Simulation summary

[DFT-PBEsol] PbGe₄O₉ (lead tetragermanate) [C2], Pb(Ge)⁰ (site 2 of 3), cell size N_atoms = 28: calculated widest gap in the density of states around E_F = 2.642 eV, calculated energy gap between occupied and unoccupied states = 2.642 eV
[HSE06+D3(BJ)] Ga₅In₃Se₈ [P3m1], Vac(Ga)⁰ (site 3 of 5), cell size N_atoms = 64 (remark: doubtful: the moment doesn't fit the electron count, so bands are partly filled on this k-mesh): calculated widest gap in the density of states around E_F = 0.867 eV, calculated energy gap between occupied and unoccupied states = 0.000 eV, total spin magnetic moment of the cell = 0.690 μB, highest spin magnetic moment among all atomic sites = 0.058 μB